Simulation summary

1. amorphous InGaZnO4, Zn atom (with a share of the trapped electrons; neighbours O at 1.96, 2.03 and 2.05 Å; nearest metal In at 2.67 Å; 1.94 Å from the defect) at an O vacancy holding one H (charge -1; as H on metal; the missing O was bonded to 1 In, 1 Ga and 1 Zn; nearest metals In at 1.8 Å, Zn at 1.9 Å, Ga at 2.1 Å, In at 2.7 Å and In at 3.5 Å): LAK ΔSCF on r2SCAN geometries (remark: not checked against measurements; a learned potential made the glass; it may ionize in a larger cell; metals trap two of the electrons, and in HSE06 such forms are almost never as stable as charge +1; without the cell's charged background, about 0.2 eV higher per unit of positive charge) Zn 2p core-level binding energy shift relative to the Zn average in the defect-free film -0.34 eV